Q: What does r²SCAN give for Au5 Cu2 La4 [P2/m, #10]?
A: The abs. cross section per particle volume (small sphere in water, 400–700 nm) is 27 μm²/μm³ and the abs. cross section per particle volume (small sphere in water, 700–1350 nm) is 5.4 μm²/μm³.

Task: estimate the r²SCAN result for C15b ZrCu5.
Answer: abs. cross section per particle volume (small sphere in water, 400–700 nm) 16 μm²/μm³ and abs. cross section per particle volume (small sphere in water, 700–1350 nm) 4.2 μm²/μm³

Task: estimate the r²SCAN result for Cu3 Pt3 Ti2 [R32, #155].
Answer: abs. cross section per particle volume (small sphere in water, 400–700 nm) 9.6 μm²/μm³ and abs. cross section per particle volume (small sphere in water, 700–1350 nm) 3.6 μm²/μm³

Task: estimate the r²SCAN+rVV10 result for As4 Cu1 Mg1 Sn2 [I-4, #82].
Answer: abs. cross section per particle volume (small sphere in water, 400–700 nm) 11 μm²/μm³ and abs. cross section per particle volume (small sphere in water, 700–1350 nm) 8.5 μm²/μm³

Task: estimate the r²SCAN result for Ge1 Zn1 Zr1 [I4/mmm, #139].
Answer: abs. cross section per particle volume (small sphere in water, 400–700 nm) 12 μm²/μm³ and abs. cross section per particle volume (small sphere in water, 700–1350 nm) 6.0 μm²/μm³

Q: What does r²SCAN give for Al4 Cu1 Pd3 [R3, #146]?
A: The abs. cross section per particle volume (small sphere in water, 400–700 nm) is 13 μm²/μm³ and the abs. cross section per particle volume (small sphere in water, 700–1350 nm) is 5.4 μm²/μm³.

Task: estimate the r²SCAN result for In1 Ir1 Mg3 [P2_1/m, #11].
Answer: abs. cross section per particle volume (small sphere in water, 400–700 nm) 15 μm²/μm³ and abs. cross section per particle volume (small sphere in water, 700–1350 nm) 6.3 μm²/μm³

Q: What does r²SCAN+rVV10 give for Nb1 Ni2 Se2 Te1 [P2_1/m, #11]?
A: The abs. cross section per particle volume (small sphere in water, 400–700 nm) is 12 μm²/μm³ and the abs. cross section per particle volume (small sphere in water, 700–1350 nm) is 5.1 μm²/μm³.

Q: What does r²SCAN give for N1 Sn1 Y3 [Pm-3m, #221]?
A: The abs. cross section per particle volume (small sphere in water, 400–700 nm) is 16 μm²/μm³ and the abs. cross section per particle volume (small sphere in water, 700–1350 nm) is 7.1 μm²/μm³.

Task: estimate the r²SCAN result for Ag3 In1 Zn4 [Pmma, #51].
Answer: abs. cross section per particle volume (small sphere in water, 400–700 nm) 8.1 μm²/μm³ and abs. cross section per particle volume (small sphere in water, 700–1350 nm) 2.8 μm²/μm³

Task: estimate the r²SCAN result for YNiAu [C2/m].
Answer: abs. cross section per particle volume (small sphere in water, 400–700 nm) 17 μm²/μm³ and abs. cross section per particle volume (small sphere in water, 700–1350 nm) 5.0 μm²/μm³

Task: estimate the r²SCAN result for Ca3CuZn [C2/m].
Answer: abs. cross section per particle volume (small sphere in water, 400–700 nm) 48 μm²/μm³ and abs. cross section per particle volume (small sphere in water, 700–1350 nm) 4.0 μm²/μm³

Q: What does r²SCAN give for Mg14CuSb [P-6m2]?
A: The abs. cross section per particle volume (small sphere in water, 400–700 nm) is 7.4 μm²/μm³ and the abs. cross section per particle volume (small sphere in water, 700–1350 nm) is 1.8 μm²/μm³.

Q: What does r²SCAN give for MoPd2Pt3 [Cmmm]?
A: The abs. cross section per particle volume (small sphere in water, 400–700 nm) is 7.9 μm²/μm³ and the abs. cross section per particle volume (small sphere in water, 700–1350 nm) is 2.5 μm²/μm³.

Q: What does r²SCAN+rVV10 give for Co2 Sb1 Te2 [P6_3/mmc, #194]?
A: The abs. cross section per particle volume (small sphere in water, 400–700 nm) is 16 μm²/μm³ and the abs. cross section per particle volume (small sphere in water, 700–1350 nm) is 5.8 μm²/μm³.

Q: What does r²SCAN give for Pd4 Pt1 Y1 [C2/m, #12]?
A: The abs. cross section per particle volume (small sphere in water, 400–700 nm) is 17 μm²/μm³ and the abs. cross section per particle volume (small sphere in water, 700–1350 nm) is 4.8 μm²/μm³.